Calculated properties

Task: estimate the r2SCAN result for Na$_3$Al$_2$As$_3$ [Cmcm, No. 63].
Answer: average Na Bader charge 0.84 e, average Al Bader charge 2.00 e and average As Bader charge -2.17 e

Task: estimate the r2SCAN result for ScHfZn$_2$ [P4/mmm, No. 123].
Answer: average Sc Bader charge 1.43 e, average Hf Bader charge 1.07 e and average Zn Bader charge -1.25 e

Task: estimate the r2SCAN result for Ba$_4$PdAu$_2$ [C2/m, No. 12].
Answer: average Ba Bader charge 1.08 e, average Pd Bader charge -1.54 e and average Au Bader charge -1.39 e

Q: What does r2SCAN give for Zr2Ru5B2Sb [P4/mbm]?
A: The average Zr Bader charge is 1.71 e, the average Ru Bader charge is -0.60 e, the average B Bader charge is -0.35 e and the average Sb Bader charge is 0.26 e.